Calculated properties

compound & space group & functional & result \\
\hline
Hf6MoSb2 & P-62m & r2SCAN & C11 171 GPa; C12 131 GPa; C13 86.2 GPa; C33 173 GPa; C44 80.1 GPa \\
C₁₂H₁₀CoN₈ & P1̄ & r2SCAN+rVV10 & C24 2.1 GPa; C25 -0.4 GPa; C26 7.2 GPa; C34 4.1 GPa; C35 -0.5 GPa; C36 -1.7 GPa \\
TlNbO(P₂O₇) & P2₁/c & r2SCAN & C11 70.0 GPa; C12 21.1 GPa; C13 5.1 GPa; C22 79.9 GPa; C23 39.8 GPa; C33 50.3 GPa \\
CuTeSeCl & P2₁/c & r2SCAN+rVV10 & C46 1.7 GPa \\
Y₆Al₂N & Fm3̄m & r2SCAN & C11 112 GPa; C12 39.7 GPa; C44 51.3 GPa \\
MgTi₃N & Pm3̄m & r2SCAN & C11 256 GPa; C12 95.5 GPa; C44 89.4 GPa \\
NaZnHP₂O₇ & P1̄ & r2SCAN & C24 0.4 GPa; C25 -3.3 GPa; C26 6.6 GPa; C34 6.9 GPa; C35 -6.5 GPa; C36 1.0 GPa \\
LaY7O12 & C2/c & r2SCAN & C44 73.6 GPa; C55 50.9 GPa; C66 69.0 GPa; C15 0.0 GPa; C25 -0.1 GPa; C35 0.4 GPa \\
TiCoNiIr & Pmmm & r2SCAN & C11 308 GPa; C12 186 GPa; C13 159 GPa; C22 358 GPa; C23 175 GPa; C33 330 GPa \\
LaRhAs & P6̄m2 & r2SCAN & C11 176 GPa; C12 133 GPa; C13 66.0 GPa; C33 133 GPa; C44 31.3 GPa \\
Rb₂SnAs₂ & Ibam & r2SCAN+rVV10 & C44 1.6 GPa; C55 7.8 GPa; C66 7.3 GPa \\
LaPt₃Al₂ & P6/mmm & r2SCAN & C11 264 GPa; C12 89.5 GPa; C13 106 GPa; C33 306 GPa; C44 72.1 GPa \\
marcasite FeTe2 & Pnnm & r2SCAN & C11 191 GPa; C12 38.7 GPa; C13 59.4 GPa; C22 234 GPa; C23 27.2 GPa; C33 200 GPa \\
Sr₃Co₂TaO₉ & C2 & r2SCAN+U & C46 -15.1 GPa \\
C₁₁H₁₂ClN₃S₂ & P1̄ & r2SCAN+rVV10 & C44 5.8 GPa; C55 4.8 GPa; C66 5.7 GPa; C14 0.9 GPa; C15 1.9 GPa; C16 -3.0 GPa \\
Sc₃Zn₂Al & Cmmm & r2SCAN & C11 163 GPa; C12 7.3 GPa; C13 69.2 GPa; C22 175 GPa; C23 65.0 GPa; C33 113 GPa \\
Sc₂Zn₃Ga & Pmm2 & r2SCAN & C44 78.2 GPa; C55 63.4 GPa; C66 64.3 GPa \\
SrCaSn2P2 & P4mm & r2SCAN+rVV10 & C11 81.7 GPa; C12 53.9 GPa; C13 14.1 GPa; C33 124 GPa; C44 23.3 GPa; C66 49.6 GPa \\
Sc₂AuGe₂ & P4/mbm & r2SCAN & C11 160 GPa; C12 90.2 GPa; C13 73.7 GPa; C33 167 GPa; C44 73.3 GPa; C66 55.0 GPa \\
CsKAuSb & P2₁/m & r2SCAN+rVV10 & C44 17.9 GPa; C55 7.7 GPa; C66 6.2 GPa; C15 -3.9 GPa; C25 5.9 GPa; C35 2.9 GPa \\
Sr3La3Si4 & Amm2 & r2SCAN & C44 26.2 GPa; C55 31.0 GPa; C66 32.7 GPa \\
Ca₂Fe₂CP₂ & C2/m & r2SCAN & C11 180 GPa; C12 25.7 GPa; C13 17.2 GPa; C22 178 GPa; C23 49.7 GPa; C33 124 GPa \\
BaHf4Te8 & R-3m & r2SCAN+rVV10 & C11 77.9 GPa; C12 17.4 GPa; C13 14.9 GPa; C33 33.0 GPa; C44 14.1 GPa; C14 -7.3 GPa \\
Ag₂Co₃(P₂O₇)₂ & P1̄ & r2SCAN+U & C45 -3.4 GPa; C46 1.1 GPa; C56 8.0 GPa \\